DFT results

Ca2ScPd3 [P4/mmm] by r²SCAN => mean density of states in a window of roughly ±0.2 eV centred on E_F 0.541 states/eV per atom
TaMoS3Te [P2/m], In substituting for Mo, 1 in 4 by vdW-DF => mean density of states in a window of roughly ±0.4 eV centred on E_F 0.473 states/eV per atom
LaRu2AlO6 [Pmn21] by GGA-PBEsol => V/N 10.8 Å3/atom
Ta₂Pd₄Ag₂Hg [No. 8] by GGA-PBEsol => V/N 15.9 Å3/atom
MoTe₂ [No. 187], substitutional As on the Te site (site 2 of 3), doped with 2.38% arsenic by r²SCAN+rVV10 => unit cell dimension a 3.539 Å, cell length c 21.89 Å, average distance from the dopant site to its 3 nearest neighbors 2.503 Å, volumetric strain based on volume per atom -0.655 %
Zn4SSe2Te [R3m], (11-20) surface, 4.0 Å film by HSE => conduction band minimum below the vacuum level 2.89 eV
Ga₃Al₄N₇ [No. 8], substitutional Fe on the Ga site (site 3 of 3), 1/6 substitution by MACE-MPA-0 (machine-learned potential) => substitution energy E_sub 2.28 eV
(11-20) In₃Al₂PSb₄ surface [No. 160], 4.4 Å thick film by HSE12s (remark: doubtful: it includes the strain energy of another functional's geometry) => surface formation energy 0.42 J/m2
Ti₂Nb₂CN₃ [No. 123] by r²SCAN+D3(BJ) => mean density of states in a window of roughly ±0.2 eV centred on E_F 0.410 states/eV per atom
TiTaMo4 [Cmmm], (010) surface, 9.5 Å film by r²SCAN+SOC (remark: doubtful: it includes the strain energy of another functional's geometry) => surface formation energy 4.10 J/m2
MgScGaSe₄ [No. 16] by HSE => calculated bandgap energy 2.15 eV
CaCuAs [No. 157], substitutional Co on the Cu site, 1/9 substitution by HSE (remark: doubtful: it includes the strain energy of another functional's geometry) => substitution energy E_sub -0.07 eV